Computed values

an O vacancy in amorphous In-Ga-Zn oxide (In:Ga:Zn = 1:2:1) (171-atom sample no. 7, Fermi level at the conduction band minimum, against ½O2) was studied in HSE06 (remark: a learned potential made the glass; not checked against measurements), where its formation energy of the most favorable site in the +2 charge state equals 2.21 eV and its formation energy of the most favorable site in the 0 charge state equals 2.51 eV.

Within optB88-vdW//rev-vdW-DF2, the reaction CFO* → CF* + O* on Cu(111) (remark: not checked against measurements) is found to have a Δ_rE for separately adsorbed species of 1.34 eV.

titanium at the Σ9 (114)[1-10] symmetric tilt grain boundary in bcc molybdenum (X_Mo substitutional at the GB, distance to GB plane 1.9 Å, one X atom per 0.84 nm²) was studied in r²SCAN (remark: this method missed its lab check), where its segregation energy from substitutional solution in bulk molybdenum (negative when the solute is bound) equals 0.24 eV.

The reaction Si-O + H2O → Si-OH + H-O of one molecule with one Si-O bond in SiO2 (amorphous, densified) (site-averaged over 3 representative bonds) was studied in PBE0-D3(BJ) on r2SCAN+rVV10 geometries (remark: barely checked against measurements; the glass is a bond-switching model; probably about 0.2 eV too low, to judge by coupled cluster on molecules; at some sites the attacked bond doesn't fully break), where its transition state energy E_TS (referenced to the free gas and pristine glass) equals 1.71 eV.

CH3N(CH3)CH2C(CH3)O on the Al-terminated (001) surface of θ-phase CuAl2 was studied in optB88-vdW//rev-vdW-DF2 (remark: the same calculation in rev-vdW-DF2 missed its lab check on binding energies), where its harmonic Gibbs free energy of adsorption at 10 Pa and 200 °C equals -1.45 eV, its harmonic Gibbs free energy of adsorption at 10 Pa and 300 °C equals -1.12 eV and its harmonic Gibbs free energy of adsorption at 10 Pa and 400 °C equals -0.80 eV.

Within HSE06-D3(BJ)//r2SCAN+rVV10, the reaction Al* + F* + H2(g) → AlH* + HF(g) at a top Al atom (originally bonded to 2 O and 2 F) on amorphous Al2O3 with 7.2 F per nm² (1.11 nm² cell) (remark: not checked against measurements; one patch of a glass that a learned potential made; the surface is metastable, as it has a lower form) is found to have a reaction energy of the ligand's uptake of 1.63 eV.

Within DD-PBE0, N occupying the oxygen site in underdense a-InGaZnO4 (ρ = 5.53 g cm⁻³) (O site, defect-free cell: d(O–Ga) = 1.86 Å, d(O–Zn) = 1.94 Å, d(O–In) = 2.32, 2.40 Å) (remark: a learned potential made the glass; not checked against measurements, and a related check on crystals missed; a single hole may be bound too weakly; one site in one model) is found to have an effective electron–electron correlation energy U of 0.04 eV.

An O atom (bonded to 1 In and 2 Zn; 3.06 Å from the defect) at an O vacancy holding two H (charge +2; as one H on metal and a hydroxyl; the missing O was bonded to 1 In and 3 Zn; nearest metals Zn at 2.0 Å, Zn at 2.0 Å, In at 2.1 Å, Zn at 2.4 Å and Zn at 3.6 Å) in amorphous indium gallium zinc oxide with an atomic ratio of In:Ga:Zn = 1:1:2 was studied in HSE06 on r2SCAN geometries (remark: such values missed their lab check; a learned potential made the glass), where its C_Q(¹⁷O) equals 5.11 MHz.

Within r²SCAN, a free-standing 2.18 nm thick (111) film of NiSi2 (Fm-3m) (21 atomic layers, both faces Si-terminated and cut 0.78 Å above the next Ni layer, 300 K, current along [1-21]) (remark: not checked against measurements) is found to have a Sharvin conductance per unit width of 13.8 G₀/nm, a specific ballistic conductance G_b/A of 0.490 ×10¹⁵ S/m², a conductance per unit cross section relative to bulk in the ballistic limit of 0.857 and a conductivity relative to bulk at the same constant relaxation time of 0.710.

Within DD-RSH-CAM, Se_O in rutile TiO2 (remark: a further charge may be stable) is found to have a most positive stable charge state of 6 e and a minimum stable charge state of 0.00 e.

Ti_i in GaN (lowest-energy configuration for each charge state) was studied in HSE06 (remark: not checked against measurements), where its defect level E(+3/+2) − E_v, hydrostatic strain with ΔV/V₀ = -1.5% equals 1.869 eV, its defect level E(+3/+2) − E_v, hydrostatic strain with ΔV/V₀ = +1.5% equals 1.940 eV, its (+3/+2) charge transition level above the VBM at -2% biaxial strain in the (001) plane equals 1.862 eV, its (+3/+2) charge transition level above the VBM at +2% biaxial strain in the (001) plane equals 1.815 eV, its Fermi level above E_V at which the stable charge state changes between +3 and +2, for the lowest-energy defect orientation at -1% strain under uniaxial stress along [100] equals 1.859 eV and its Fermi level above E_V at which the stable charge state changes between +3 and +2, for the lowest-energy defect orientation at +1% strain under uniaxial stress along [100] equals 1.877 eV.

Zn_Si in 4H-SiC (4H polytype, charge +1, spin 3/2, on the hexagonal site of Si, about C3v symmetry, nucleus: Si with 4 C at 1.87 to 1.88 Å, 1.87 Å from the atom with the most spin, mean of 3 alike) was studied in DD-PBE0 on HSE06 geometries, where its ∫(ρ↑ − ρ↓) dV over the atom's Voronoi cell equals 0.007 electrons.